compound  method  remark  result
Re(0001)–rutile-structured SnO2(110) interface  r2SCAN+rVV10  this method failed a lab check: a work of adhesion's change between two substrates  work of separation 1.94 J/m²; work of adhesion (at most twice the metal's surface energy) 1.94 J/m²; contact angle 113 degrees
CaCrO4(110) with a La2Si2O7(001) overlayer  r2SCAN+rVV10  -  work of separation 0.81 J/m²; shortest distance across 2.24 Å; interface dipole -0.65 eV
Sr3Ti2O7(001) with a RuAl(110) overlayer  r2SCAN+rVV10  this method failed a lab check: work of separation  work of separation 0.97 J/m²
bilayer In2S5  r2SCAN+rVV10  this method failed a lab check: work of separation  work of separation 0.369 J/m²
Tl(0001)–rock salt-structured NbC(001) interface  r2SCAN+rVV10  -  work of separation 0.94 J/m²; work of adhesion (at most twice the metal's surface energy) 0.94 J/m²; spacing 2.78 Å
MoO3(100) with a TlSbTe2(01-12) overlayer  r2SCAN+rVV10  -  work of separation 0.33 J/m²; shortest distance across 2.88 Å; interface dipole -1.76 eV
cubic C(100) with a BaGeF6(10-10) overlayer  r2SCAN+rVV10  -  work of separation 0.29 J/m²; shortest distance across 2.59 Å; interface dipole 0.05 eV
P4/nmm HfSiS(001) on I-42m Cu2HgGeS4(001)  r2SCAN+rVV10  this method failed a lab check: work of separation  work of separation 0.38 J/m²
Pa-3 PdSb2(100) on I4/mmm Ca4Bi2O(001)  r2SCAN+rVV10  this method failed a lab check: work of separation  work of separation 0.90 J/m²
Ag2ZnSiS4(010) with an Y2BiO2(001) overlayer  r2SCAN+rVV10  this method failed a lab check: work of separation  work of separation 1.67 J/m²
P-3m1 SrZn2As2(0001) on P63/mmc MnTe(0001)  r2SCAN+rVV10  -  work of separation 0.34 J/m²; shortest distance across 2.90 Å; interface dipole -0.08 eV
P4/mmm TiAlN2(001) [rock salt (100)] on Fm-3m TaN(100)  r2SCAN+rVV10  -  work of separation 1.94 J/m²; shortest distance across 2.15 Å; contact potential -1.46 eV
P63/mmc Hf(0001) on I4/mmm WSi2(101)  r2SCAN+rVV10  -  work of separation 4.27 J/m²; shortest distance across 2.59 Å; contact potential -0.63 eV
CaWO4(112) with a LuNbO4(010) overlayer  r2SCAN+rVV10  -  work of separation 0.96 J/m²; shortest distance across 2.29 Å; interface dipole 0.07 eV
cubic CdS(110) with a CoAl2O4(110) overlayer  r2SCAN+rVV10  -  work of separation 1.14 J/m²; shortest distance across 2.26 Å; interface dipole 0.31 eV
Ia-3 In2O3(100) on P42/mnm Bi2MgO6(100)  r2SCAN+rVV10  -  work of separation 1.35 J/m²; shortest distance across 2.01 Å; interface dipole -0.55 eV